Simulation summary

Within rev-vdW-DF2, the reaction H2* → 2 H* on Al-terminated Al3Ta(110) precovered with 8.6 Cl per nm² (1.4 nm² cell) (remark: the layer has a lower arrangement that the search missed; the surface itself rearranges; may include a further rebuilding of the surface; the saddle is mainly another motion than the bond's breaking) is found to have a breaking H–H bond length in the transition state of 0.78 Å, a magnitude of the TS imaginary frequency with the slab atoms held fixed of 567 1/cm, a net atomic Bader charges summed over the adsorbate in the transition state of -0.05 e and a ZPE difference between transition state and initial state of 0.02 eV.